Computed values

Task: estimate the RPBE result for the fcc Cu Σ5 (430)/(100)[001] ATGB (remark: not checked against measurements).
Answer: work of separation into two free surfaces 1.95 J/m²

Task: estimate the r²SCAN result for the Σ67 STGB in fcc Rh (GB plane (972), rotation axis [-111]) (remark: not checked against measurements).
Answer: work of separation into two free surfaces 3.82 J/m²